First-principles data

Compound  Symmetry  Functional  Effective mass of electrons [mₑ]
La2SeF4  R-3m  r2SCAN meta-GGA  5.00
K3Pm2TbTe6  C2/m  r²SCAN+rVV10  0.48
RbInSnAs2  C2/m  r²SCAN+rVV10  0.25
Al2GeTe  I-42d  r²SCAN+rVV10  0.38
C13H19NO2  P-1  r²SCAN+rVV10  7.90
Ga2PaBr6  R-3  r²SCAN+rVV10  9.00
MgCd4O5  I-4  r2SCAN meta-GGA  0.17
Th2O(AsO3)(AsO4)  Cm  r2SCAN meta-GGA  3.10
Na3Sc3ZrS8  R-3m  r2SCAN meta-GGA  0.92
C3H3F3NNaO3S  Pnma  r²SCAN+rVV10  4.80
Th2CBr3  C2/m  r²SCAN+rVV10  2.50
MnOF  C2/m  r²SCAN+U  1.60